Calculated properties

At the HSE06 on r2SCAN geometries level, hexagonal ZnO (P63mc) in which Sb substitutes for 2.08% of the Zn (dopant concentration 8.8×10²⁰ cm⁻³) (without spin-orbit coupling, r2SCAN cell size and shape kept as before doping, periodically spaced neutral dopants, local point group 3m) (remark: this method missed its lab check; another form is close in energy, and other methods may prefer it) shows a shift of the absorption onset to higher energy on filling the rigid bands of the undoped host with as many electrons of 1.134 eV, an electron effective mass from the plasma frequency (undoped host, rigid bands, same n) of 0.419 m0 and an unscreened plasmon energy of the undoped host at matched electron density in the rigid-band approximation (RBA) of 1.70 eV. At the scalar-relativistic LDA level, a neutral Si atom interacting with a neutral Nb atom in vacuum (collision treated classically, repulsive wall only, lowest state found, as a function of relative translational energy) (remark: not checked against measurements) shows an elastic momentum-transfer cross section Q_m at 100 eV of 3.73 Å², an elastic momentum-transfer cross section Q_m at 300 eV of 2.24 Å², an elastic momentum-transfer cross section Q_m at 1000 eV of 1.08 Å² and an elastic momentum-transfer cross section Q_m at 3000 eV of 0.517 Å². According to harmonic transition-state theory on optB88-vdW//rev-vdW-DF2, the elementary step AlBrCl* + * → AlBr* + Cl* on Al3Ti(110) with Al termination (remark: the same calculation in rev-vdW-DF2 missed its lab check on barriers) has a log10(k_f/s⁻¹) at 200 °C of 8.6, a log10(k_f/s⁻¹) at 300 °C of 9.3, a log10(k_f/s⁻¹) at 400 °C of 9.8 and a lg(k_rev/s⁻¹) at 300 °C, site-normalised, unit coverages of 12.3. At the ωB97M-V without VV10//ωB97X-D3(BJ) level, gaseous SiEt(NMe2)2 (name: bis(dimethylamido)(ethyl)silicon) shows a total dipole moment of 0.91 D. At the r2SCAN + Boltzmann transport with a constant mean free path level, GePt3 (I4/mcm) (crystal structure from r2SCAN) (remark: not checked against measurements; the lattice has imaginary phonons at 295 K in one or more functionals) shows a [ρ(B) − ρ(0)]/ρ(0) (orbital, B ⊥ J, mean of three axes, Bλ = 100 T nm) of 3.9 %, a [ρ(B) − ρ(0)]/ρ(0) (orbital, B ⊥ J, mean of three axes, Bλ = 1000 T nm) of 150 %, an ordinary (orbital) longitudinal magnetoresistance averaged over three axes at a field–mean-free-path product of 100 T nm of 0.93 % and an ordinary (orbital) longitudinal magnetoresistance averaged over three axes at a field–mean-free-path product of 1000 T nm of 12 %. According to r2SCAN, the Al_Hf substitution in the TaN(001)/amorphous HfO2/TaN(001) sandwich (interface 1, 2.4 Å from the electrode's outermost plane, site bonded to 1 N and 6 O, 8.0×10¹³ /cm²) (remark: one site in one model; includes another atom's leaving its site; includes a wider rearrangement of the stack; not checked against measurements) has an E_f at the electrode Fermi level, relative to fcc Al and hcp Hf of 0.52 eV. At the r2SCAN level, tungsten at the niobium position in NbN (niobium nitride) (P-6m2) shows a QTAIM atomic charge q(W) of 1.42 e, a local magnetic moment on W of 0.0 μ_B, a defect relaxation volume of -1.5 Å^3 and a shortest tungsten-nitrogen distance of 2.19 Å. According to ωB97X-D3(BJ), the gas-phase ligand-exchange reaction Ti(CH3)Cl3 + Si2H6 → TiH(CH3)Cl2 + SiH3SiH2Cl has a distance between the Ti and Cl atoms of the reacting bond in the first reactant of 2.17 Å, a Mayer bond order of the first reactant's reacting titanium–chlorine bond of 1.15, a Hirshfeld atomic charge on titanium in reactant 1 of 0.45 e, a reacting Si-H bond distance in reactant 2 of 1.49 Å, a MBO(Si–H) for the reacting bond in the second reactant of 0.95 and a Si Hirshfeld charge (reaction site, second reactant) of 0.2 e. According to B2GP-PLYP-D3(BJ)//ωB97X-D3(BJ), the gas-phase dissociative electron attachment e⁻ + ZrF(NMe2) → ZrF⁻ + NMe2 (remark: not checked against measurements; a ground state's spin is unsure; spin-contaminated) has a thermodynamic threshold energy at 0 K of 3.20 eV. At the r2SCAN+rVV10 level, H2O2 adsorbed on bare CoSi2(111), ending in a Si-Co-Si trilayer (coverage 0.91 per nm², reacted: split into OH (on Si) and OH (on Co and Si), 1 O-O bond opened) (remark: not checked against measurements; other products may be lower) shows a reactive adsorption energy E_ads vs. gas-phase adsorbate (more negative = stronger binding) of -5.66 eV. At the LAK on r2SCAN geometries level, a Ga atom (bonded to 4 O at 1.80 to 1.87 Å) in amorphous InGaZnO4 generated with a cooling rate of 270 K/ps (defect-free, melt-quenched sample 4) (remark: such values missed their lab check; a learned potential made the glass) shows a ⁷¹Ga quadrupolar coupling constant C_Q of -11.6 MHz. At the ωB97M-V with measured sublimation enthalpies level, the reaction MoHCp(CO)3(g) + 3/4 CH3OH(g) → Mo(s) + CpH(g) + 3/8 CH2CHCCH(g) + 3/2 CO2(g) + 3/4 HCHO(g) (remark: this method missed its lab check) shows a heat of reaction at 298 K (ΔH) of 0.21 eV. According to PBEsol on r2SCAN geometries, the N monovacancy at the (0001) extrinsic SF in GaN (gallium nitride) (P63mc) (charge state +1) (remark: not checked against measurements) has a dopant segregation energy at the site closest to the fault plane, taken from the side of the polar fault with the lower dopant energy, negative values meaning segregation is favored of 0.137 eV and a dopant segregation energy at the most favorable site near the fault, taken from the side of the polar fault with the lower dopant energy, negative values meaning segregation is favored of 0.026 eV. According to DD-r2SCAN, F on O's site next to interstitial H in cubic Y2O3 (Ia-3) (in its lowest form at each charge) (remark: the pair may not be bound; not checked against measurements) has an algebraically smallest eigenvalue of P_ij, the elastic dipole tensor, in the +2 charge state with E_F at the valence-band edge (positive if the crystal expands) of 2.3 eV, an intermediate principal value of the elastic dipole tensor (positive = expansive) for charge state +2, Fermi level at the VBM of 4.7 eV and a maximum principal elastic dipole, charge +2, E_F − E_VBM = 0 (positive for expansion) of 6.2 eV. According to r2SCAN+rVV10//rev-vdW-DF2, the reaction NH2* + O* → NH* + OH* on Ni/Si-terminated NiSi(010) (axes b < a < c) (remark: not checked against measurements) has a surface reaction energy ΔE, each adsorbate in its own cell of 0.13 eV. At the B3LYP-D4/C-PCM level, the second transition state in the aqueous oxidation of the Si-H bond of SiH(SiH3)2-H (a cluster model of silicon) by HO2⁻ (3 further explicit waters, etchant at 1 mol/L, multistep oxidation; at this point: H-O forms, Si-H breaks, O-O breaks and H transfer) shows a length of the Si–H bond to the leaving group of 1.627 Å and a magnitude of the imaginary wavenumber of 662 cm^-1.